Calculated properties

With r2SCAN+rVV10, we obtain for Cu<sub>3</sub>I<sub>2</sub>Cl (No. 62) a mass density of 5.67 g/cm³ and an energy of cohesion of 3.06 eV/atom. Calculations on K<sub>2</sub>Pd<sub>3</sub>Ga (No. 194) with r2SCAN yield a mass density of 6.37 g/cm³, an energy of cohesion of 3.03 eV/atom and a DOS at E<sub>F</sub> of 0.24 per eV per atom. With r2SCAN, we obtain for TiPdGe (Pnma) a magnetic moment per atom of 0.00 Bohr magnetons per atom. Calculations on the F–Si–(μ-O)–Si(NH)–Cl dimer configuration with +2% applied strain with PBE yield an energy cost of strain and steric crowding of 0.61 eV per dimer and an ionization energy of 5.59 eV. Calculations on Si: silicon with 1 C, 1 F and 1 H added, and 2 Si removed, structure e685c0 with our DFT code (PBEsol) yield an energy change from the start of -1.06 eV. With r2SCAN, we obtain for MnFeCo<sub>4</sub>Ge<sub>2</sub> (No. 38) (nonmagnetic calculation) a mass density of 9.43 g/cm³, an energy of cohesion of 4.00 eV/atom and a DOS at E<sub>F</sub> of 1.699 per eV per atom. Calculations on ZrPdAu (No. 62) with r2SCAN yield a mass density of 12.18 g/cm³, a formation energy ΔE<sub>cp</sub> relative to the most competing phases of 10 meV atom⁻¹, an energy of cohesion of 5.19 eV/atom and a DOS at E<sub>F</sub> of 0.37 per eV per atom. Calculations on the Os<sub>2</sub>TlP<sub>2</sub> (001) surface (No. 139) (different surface termination) with r2SCAN+rVV10 yield a surface energy σ of 0.39 J m-2. With PET-MAD, on structures that it relaxed and DFT didn't, we obtain for the MgZrCu<sub>2</sub>Sn<sub>2</sub> (001) surface (No. 115) (remark: on the first side of (001), nearest to Cu and Sn) a machine-learned force field (MLFF) energy of side-by-side H<sub>2</sub> dissociation products at MLFF-optimized geometries of -0.71 eV. Calculations on Ti2ON2 (Iba2) with r2SCAN yield a cell volume per atom of 10.5 Å³ per atom. With VASP (r2SCAN), we obtain for InP with 1×10¹³ cm⁻³ Cd at +0.58% strain a binding energy of 42.3 meV, an rms radius r<sub>rms</sub> of 2.41 nm and a temperature of free-carrier freeze-out of 49.2 K. With PBE, we obtain for RbRh<sub>2</sub>BiSb (No. 107) a mass density of 7.42 g/cm³, a formation energy ΔE<sub>cp</sub> relative to the most competing phases of -4 meV atom⁻¹, an energy of cohesion of 3.84 eV/atom and a DOS at E<sub>F</sub> of 0.41 per eV per atom. With r2SCAN, we obtain for GdNiGe<sub>3</sub> (No. 65) a largest local moment of 7.09 μ_B, a saturation magnetization of 0.00 T, a magnitude of the spin polarisation P at the Fermi energy of 0.0 % and an energy of the lowest non-ferromagnetic order relative to the ferromagnetic state of -6 meV per magnetic atom. Calculations on LaNiSnGe<sub>2</sub> (No. 107) with r2SCAN yield a theoretical electronic band gap of 0.00 eV. With the study of doping limits (r2SCAN, against HSE06's band edges), we obtain for Li2HfN2 (P-3m1) a lowest Fermi level attainable by p-type doping, referenced to the VBM of 0.43 eV and an E<sub>C</sub> − E<sub>F</sub> at the n-type doping limit of 0.24 eV. Calculations on S in Al36Ga12N48 with HSE (32% exact exchange) yield a mixing energy with respect to the strain-free binaries of 8 meV per cation. With r2SCAN+rVV10, we obtain for Gd2SnI2 (P-3m1) a cell volume per atom of 36.0 Å³ per atom. With r2SCAN+rVV10, we obtain for sodium tetrafluoroaluminate (NaAlF<sub>4</sub>) (No. 63) a mass density of 2.99 g/cm³, a formation energy ΔE<sub>cp</sub> relative to the most competing phases of 7 meV atom⁻¹ and an energy of cohesion of 5.04 eV/atom. Calculations on Ca2OsH6 (P-3m1) with r2SCAN yield a magnetic moment per atom of 0.00 Bohr magnetons per atom. Calculations on the Pd<sub>8</sub>In<sub>2</sub>Po (001) surface (No. 123) with PET-MAD, on a structure that it relaxed and DFT didn't yield a MLIP adsorption energy E<sub>ads</sub> of C at the MLIP-relaxed geometry of 1.80 eV, an energy of adsorption of CO from a machine-learning force field (MLFF) at the MLFF-relaxed geometry of -1.57 eV and a ΔE<sub>ads</sub>(C) − ΔE<sub>ads</sub>(CO) (MLIP energies, MLIP-relaxed geometry) of 3.37 eV. Calculations on wurtzite aluminum nitride with HSE06 yield a theoretical electronic band gap of 5.63 eV. Experimentally, it has a band gap of 6.2 eV (2H, direct). With HSE06 defect energies with mass action, we obtain for niobium-doped MoSe<sub>2</sub> with a dopant concentration of 10^20.7 cm⁻³, grown at 1100 °C and anion share 0.6 (remark: in holes, at the solubility limit) a log10 of the doping limit per cubic centimeter of 20.94. Calculations on NiCu3As2 (P4mm) with r2SCAN yield a magnetic moment per atom of 0.00 Bohr magnetons per atom. With HSE (25% exact exchange in Si, 33% in Ge) defect energies with mass action, we obtain for Si, doped with 10^19.84 cm⁻³ Ga and 10^19.6 cm⁻³ As, grown at 1200 °C a base-10 logarithm of the hole concentration per cm³ of 19.47, a log₁₀ of the solubility C<sub>sol</sub> in cm⁻³ of 20.17 and a thermodynamic supersaturation of -0.137 eV. With PBE, we obtain for the oxygen-bridged dimer NC–Si–O–Si(O)–OH an energy cost of strain and steric crowding of 0.44 eV per dimer and an ionization energy of 6.50 eV. Calculations on Ba₂IrI₂ (P3̄m1) with vdW-DF-cx yield a heat of formation of -0.65 eV/atom. Calculations on LiRhBi (No. 129) with r2SCAN+rVV10 yield a magnetic moment per atom of 0.00 Bohr magnetons per atom. With r2SCAN, we obtain for Ca<sub>2</sub>MnIrSi<sub>2</sub> (No. 129) a largest local moment of 3.70 μ_B, a saturation magnetization of 0.00 T, a magnitude of the spin polarisation P at the Fermi energy of 0.0 % and an energy of the lowest non-ferromagnetic order relative to the ferromagnetic state of -283 meV per magnetic atom. Calculations on BaIr2Al2 (P4/nmm) with r2SCAN yield a mass density of 9.26 g/cm³, a formation energy ΔE<sub>cp</sub> relative to the most competing phases of 71 meV atom⁻¹, an energy of cohesion of 5.45 eV/atom and a DOS at E<sub>F</sub> of 0.38 per eV per atom. Calculations on the LaCu<sub>2</sub>Si<sub>2</sub> (112) surface (No. 139) with r2SCAN yield a surface energy σ of 1.36 J m-2. Calculations on B-doped diamond (C) with a dopant concentration of 10^20.4 cm⁻³, annealed at 575 °C after growth at 1700 °C and a hydrogen pressure of 10^−3 bar with our DFT code (r2SCAN) (remark: hydrogen from H2 or its compound with the anion, whichever gives it the lower chemical potential) yield a base-10 logarithm of the hole concentration per cm³ of 20.40, a log₁₀ of the solubility C<sub>sol</sub> in cm⁻³ of 20.28 and a thermodynamic supersaturation of 0.0975 eV. With vdW-DF3-opt2, we obtain for the TlBiCl<sub>6</sub> (001) surface (No. 5) an ionization potential (IP) of 7.77 eV.